Calculated properties

[rev-vdW-DF2] cyclo[C(CH3)CH2CH2CH2CH2](ads) on Ru(0001): net Bader charge on the adsorbate = -0.21 e, work function change on adsorption (one adsorbate per 1.02 nm²) = -0.97 eV, highest harmonic wavenumber of the adsorbate = 2990 cm-1